Calculated properties

When F_O in ordered LiTa0.25Nb0.75O3 in R3, no. 146 (9b (0.01, 0.38, 0.47)) is calculated with HSE06 (remark: further charges may be stable), the zero-phonon line for hole capture in charge state 0 is 4.31 eV, the reorganization energy for hole capture by the q = 0 defect is 0.96 eV, the average phonon energy ⟨ħω⟩ for hole trapping at a defect of charge 0 is 89 meV, the lower bound on the electron–phonon coupling strength (Huang–Rhys S) for hole capture at defect charge 0 is 10.8, the crossing-point barrier for nonradiative multiphonon hole capture by the center in charge state 0 is 2.92 eV and the photoluminescence peak energy for radiative recombination of a valence-band hole with the defect in charge state 0 is 3.35 eV.
When Mg on Hf's site next to Zr on Hf's site in monoclinic HfO2 in P21/c is calculated with HSE06, the complex binding energy (> 0 is attractive) for Mg_Hf^{×} + Zr_Hf^{×} ⇌ (Mg_Hf-Zr_Hf)^{×} is 0.03 eV and the complex binding energy (> 0 is attractive) for Mg_Hf′′ + Zr_Hf^{×} ⇌ (Mg_Hf-Zr_Hf)′′ is 0.06 eV.
When AlH2P3O10·2H2O(100) surface in P2/c, no. 13 (top layer H, then H and 2 O, from the bulk band edges) is calculated with r2SCAN+rVV10, the E_vac − E_CBM is 1.83 eV.
When the (10-14) surface of TlBiTe2 in R-3m (ending in Te over TlBi) is calculated with r2SCAN+rVV10, the outward displacement of the outermost Te atoms relative to the slab centre is -0.02 Å.